{"formula": "ScCoPtAg", "sg": "Pmmm, no. 47", "xc": "PET-OMat-S (machine-learned potential)", "remark": "doubtful: the cell and its end members may not have kept one structure", "ΔH_mix relative to ScPt2Ag (P4/mmm) and ScCo2Ag (P4/mmm) [meV/atom]": -9.637}
{"formula": "Sc2CoPt3Ag2", "sg": "Fmmm, no. 69", "xc": "DFT (PBEsol)", "remark": "doubtful: the cell and its end members may not have kept one structure", "ΔH_mix relative to ScPt2Ag (P4/mmm) and ScCo2Ag (P4/mmm) [meV/atom]": 11.58}